DFT results

Crystal & Space group & Case & Theory & Single-atom (Einstein) wavenumber (stiffest axis, with all other atoms held) [cm-1] & Single-atom (Einstein) wavenumber (middle axis, with all other atoms held) [cm-1] & Single-atom (Einstein) wavenumber (softest axis, with all other atoms held) [cm-1] \\
\hline
wurtzite AlN & P63mc & C on N's site next to S on N's site, charge 0, Cs symmetry, atom: the defect's C, with 4 Al as neighbours & r²SCAN & 784 & 779 & 719 \\